Na2CdSnS4 [I-4, tetragonal], shear strain of +1.12% between the [110] and [001] directions | OFR2 | stress in shear: 0.201 GPa
Mo3Ge4Si2 [C222, orthorhombic], at the lattice parameters of Ta3Ge4Si2 | HSE06 | calculated energy gap: 0.32 eV
ScAlN2 [P4/mmm], +2.4% biaxial strain in the (001) plane | HSE06 | out-of-plane strain normal to (001): -1.545 %
Mn2OsSi [Pmmm] | PBEsol+SOC (remark: doubtful) | magnetic moment: 0.50 μB/atom
γ-TaNO, under biaxial strain of +2.4% in the (100) plane, other dimensions fixed | r2SCAN | total energy per atom referenced to zero strain: 25.55 meV atom⁻¹ | average in-plane stress (σxx + σyy)/2 (tensile > 0): 11.97 GPa
Au3AlGa2O6 [C2/m, monoclinic], at the lattice parameters of Ag3AlGa2O6 | HISS | calculated energy gap: 2.00 eV
KTlI2 [R3m, rhombohedral], +3% axial strain in the [11-20] direction | DD-RSH-CAM | calculated energy gap: 4.50 eV
MnCoB [Ima2] | AM05 | V/N: 8.5 Å3/atom